First-principles data

## monoclinic yttrium scandium nitride (YScN$_2$) (C2), substitutional C on the N site (site 1 of 3), 1/24 substitution
HSE06 hybrid DFT results
calculated widest gap near the Fermi level: 0.706 eV
calculated gap between filled and empty levels: 0.000 eV

## tetragonal francium indium oxide (FrInO$_2$) (I$\bar{4}$2d)
SOGGA results
calculated widest gap near the Fermi level: 1.608 eV
calculated gap between filled and empty levels: 1.608 eV

## hexagonal Y$_3$CuGeSe$_7$ (P6$_3$), substitutional Mn on the Cu site, 1/4 substitution
DD-r2SCANH results
calculated widest gap near the Fermi level: 1.401 eV
net spin moment of the cell: 6 μB
largest spin moment on one atom: 4.428 μB

## trigonal HfZrSSe$_3$ (P$\bar{3}$m1), substitutional Sc on the Hf site, 1/8 substitution
HSE06+D3(BJ) results
calculated widest gap near the Fermi level: 0.887 eV
calculated gap between filled and empty levels: 0.000 eV

## pseudowollastonite-type strontium metasilicate, substitutional Lu on the Sr site (site 2 of 2), 1/6 substitution
HSE06 hybrid DFT results
calculated widest gap near the Fermi level: 5.977 eV
calculated gap between filled and empty levels: 0.000 eV

## LiScNiSi (F-43m), Pb substituting for Si, 1 in 8
HISS results
calculated widest gap near the Fermi level: 0.837 eV
calculated gap between filled and empty levels: 0.837 eV

## tetragonal zinc bromide (P4$_2$/nmc)
DFT-LDA results
calculated widest gap near the Fermi level: 2.660 eV
calculated gap between filled and empty levels: 2.660 eV

## orthorhombic Cs$_4$HBr$_3$ (Cmmm), substitutional Te on the Br site (site 1 of 2), 16.7% Te doping
r2SCAN meta-GGA results
calculated widest gap near the Fermi level: 3.164 eV
calculated gap between filled and empty levels: 0.187 eV

## rhombohedral rubidium silver antimonide (Rb$_5$AgSb$_2$) (R$\bar{3}$m)
r2SCAN meta-GGA results
calculated widest gap near the Fermi level: 1.096 eV
calculated gap between filled and empty levels: 1.096 eV

## stannite Cu$_2$HgGeS$_4$
HSE12s results
calculated widest gap near the Fermi level: 1.444 eV
calculated gap between filled and empty levels: 1.444 eV
measured: Cu2HgGeS4 (high-temperature orthorhombic, Pmn21): band gap = 1.6 eV

## triclinic InAlPSb (P1), neutral vacancy on the In sublattice (site 2 of 4), 32 atoms/cell
HSE06 hybrid DFT results
remark: doubtful: the moment doesn't fit the electron count, so bands are partly filled on this k-mesh
calculated widest gap near the Fermi level: 0.485 eV
calculated gap between filled and empty levels: 0.000 eV
net spin moment of the cell: 2 μB
largest spin moment on one atom: 0.332 μB

## hexagonal barium nickelate (P6$_3$mc), substitutional Ti on the Ba site, 1/6 substitution
B3PW91 results
calculated widest gap near the Fermi level: 1.578 eV
calculated gap between filled and empty levels: 0.000 eV
net spin moment of the cell: 2 μB
largest spin moment on one atom: 0.706 μB